Simulation summary

compound & symmetry & system & functional & remark & result \\
\hline
AsNi$_{6}$Si & Cmcm & (221) slab, NM calculation & r2SCAN meta-GGA & perhaps lowered by a distortion & surface formation energy 1.8 J/m2 \\
BaBeO$_{4}$Zn$_{2}$ & I$\bar{4}$2m & temperature: 300, grain: 20, mass of: Ba, mass: 87.6 & Boltzmann equation in r²SCAN, with Ba's mass set to 87.6 & - & share of κ$_{lat}$ due to interband phonon tunnelling at 300 K (r2SCAN, Boltzmann equation, mass substitution on one element) 7.69 %; four-phonon scattering fraction for heat-carrying modes at 300 K from the Boltzmann transport equation with r2SCAN and an altered atomic mass for one element 6.0 %; mean free path above which phonons carry half of the heat at 300 K (Boltzmann transport equation, r²SCAN, altered mass for one element) 22.1 nm; a-axis lattice thermal conductivity κ$_{lat}$ at 300 K with mass substitution on one element (r2SCAN, phonon BTE) 5.52 W/mK; r2SCAN lattice thermal conductivity κ$_{lat}$ in the b direction at 300 K from the Boltzmann transport equation with one element's mass altered 5.52 W/mK; lattice thermal conductivity along the c axis at 300 K (BTE, r2SCAN, one element's mass modified) 4.11 W/mK \\
Al$_{2}$FeHf$_{2}$V & Amm2 & - & r2SCAN meta-GGA & - & absorption length at 30.4 nm (TDDFT) 11.9 nm; absorption length at 58.4 nm (TDDFT) 29.0 nm; TD-DFT reflectivity R at λ = 30.4 nm 1.04 %; TD-DFT reflectivity R at λ = 58.4 nm 6.6 % \\
LiO$_{3}$V & P2$_{1}$/c & - & r2SCAN meta-GGA & - & bulk modulus B$_{0}$ 46 GPa \\